BaEu2ZnO5 in Pnma, orthorhombic
functional: r2SCANh
theoretical electronic band gap: 1.98 eV